product complex (PC) for the ligand exchange Ta(CH₃)₃Cl₂(g) + Al(CH₃)₃(g) → Ta(CH₃)₄Cl(g) + Al(CH₃)₂Cl(g), spin multiplicity 1
functional: ωB97X-D3(BJ)
Ta–Cl distance (bond broken in the reaction): 2.61 Å
Mayer bond order of the Ta–Cl bond broken in the reaction: 0.48
Al–C distance (bond broken in the reaction): 3.82 Å
Mayer bond order of the Al–C bond broken in the reaction: 0.00
r(Ta–C) for the bond made in the reaction: 2.17 Å
Mayer bond order of the new Ta–C bond made by the reaction: 1.14

the gas-phase protolysis TaCl5 + HCOOH → Ta(HCOO)Cl4 + HCl
functional: ωB97X-D3(BJ)
reacting Ta-Cl bond length in reactant 1: 2.27 Å
Mayer bond order in reactant 1 of the Ta–Cl bond involved in the reaction: 1.22
net charge on the Ta atom in reactant 1 by Hirshfeld partitioning: 0.61 e
reacting H-O bond distance in reactant 2: 0.97 Å
H-O Mayer BO (reacting bond, reactant 2): 0.95

gaseous TaCl2
functional: PBE0-D3(BJ)
remark: a ground state's spin is unsure
distance from the central Ta to the ligand Cl atom: 2.280 Å
q(Ta) of the central atom, IAO: 0.71 e
Bader partial charge on the Ta centre: 1.27 e

an intermediate of the gas-phase ligand exchange TaCl5 + AlI3 → TaCl4I + AlClI2, singlet, with both the old and the new bonds
functional: ωB97X-D3(BJ)
Ta–Cl distance (bond broken in the reaction): 2.57 Å
Mayer bond order of the Ta–Cl bond broken in the reaction: 0.53
Al–I distance (bond broken in the reaction): 2.58 Å
Mayer bond order of the Al–I bond broken in the reaction: 0.73
r(Ta–I) for the bond made in the reaction: 2.87 Å
Mayer bond order of the new Ta–I bond made by the reaction: 0.67